DFT results

[DD-r2SCANH with spin-orbit coupling] InMgCuTe3 in Cm: calculated band gap = 1.4 eV
[r2SCAN] In12Tl2Mg5Si5As4P20 in I-4: bulk modulus = 69 GPa
[r2SCANh] Zn7CuGe8O23F in Pm, NM calculation: formation energy = -1.6 eV per atom
[r2SCAN] NiSrBN in P4/nmm: net magnetic moment = 0.0 μB per atom